First-principles data

Calculations on substitutional Ge on the P site (GeP) in In$_{3}$PAs$_{2}$ (space group Pmm2, No. 25) (1 in 4) with WC (remark: doubtful: it includes the strain energy of another functional's geometry) yield a ΔE$_{sub}$ of 1.18 eV.
Calculations on substitutional Cd on the In site (CdIn) in Au$_{2}$InGa$_{2}$ (space group P6$_{3}$/mmc, No. 194) (1 in 6) with MACE-MPA-0 (machine-learned potential) yield a ΔE$_{sub}$ of 0.12 eV.
Calculations on a neutral missing In atom (VIn) in stannite CuZn$_{2}$InSe$_{4}$ (32-atom cell) with PBE yield a calculated maximum gap around the Fermi energy of 0.686 eV and a calculated energy gap between occupied and unoccupied states of 0.000 eV.
Calculations on the (010) surface of TaW (space group Cmmm) (13.9 Å film) with LDA (remark: doubtful: it includes the strain energy of another functional's geometry) yield a surface formation energy of 3.09 J m-2.
With PBE0@PBE, we obtain for substitutional Hg on the Zn site (HgZn) in ZnCdTe$_{2}$ (space group P-4m2, No. 115) (1 in 8) a calculated maximum gap around the Fermi energy of 2.505 eV and a calculated energy gap between occupied and unoccupied states of 2.505 eV.
Calculations on AgTlSe (space group Pnma, No. 62) with LDA yield a calculated maximum gap around the Fermi energy of 0.564 eV and a calculated energy gap between occupied and unoccupied states of 0.564 eV.
Calculations on the Ni$_{2}$Si (110) surface (space group Fm-3m, No. 225) (9.4 Å film) with MACE-MPA-0 (machine-learned potential) yield a surface formation energy of 1.60 J m-2.
Calculations on GeSn$_{2}$SiO$_{8}$ (space group Pmmm, No. 47) with rigid-ion Morse (force field) yield a V/N of 10.4 Å³/atom.
Calculations on the (010) surface of Li5AlO4 (space group Pmmn) (9.6 Å film) with r2SCAN yield a mean nearest-neighbour (NN) spacing of 1.821 Å, a distance between the top and bottom atomic planes of the slab of 9.227 Å and a minimum interatomic distance of 1.738 Å.
With PBEsol, we obtain for the HfRe$_{2}$ (10-10) surface (space group P6$_{3}$/mmc, No. 194) (9.0 Å film) a surface formation energy of 3.14 J m-2.
Calculations on the Ba$_{2}$TiO$_{4}$ (001) surface (space group I4/mmm, No. 139) (6.7 Å film) with rigid-ion Morse (force field) yield a surface formation energy of 0.63 J m-2.
With WC, we obtain for substitutional Sr on the Ca site (SrCa) in CaCuO$_{2}$ (space group P4/mmm, No. 123) (1 in 8) (remark: doubtful: it includes the strain energy of another functional's geometry) a ΔE$_{sub}$ of 0.29 eV.